{"formula": "BP", "case": "(110) slab, about 10 Å thick", "xc": "PBEsol", "ionization energy [eV]": 5.59}